Simulation summary

We ran DFT-HSE06 on GaB3AsBi3 (Cm) and found that its energy of mixing from Ga4AsBi3 and B4AsBi3 in the I-42m structure is 98.55 meV/atom. We ran DFT (LDA) on Ga3BAsBi3 (Cm) (remark: doubtful: it includes the strain energy of another functional's geometry) and found that its energy of mixing from Ga4AsBi3 and B4AsBi3 in the I-42m structure is 44.10 meV/atom.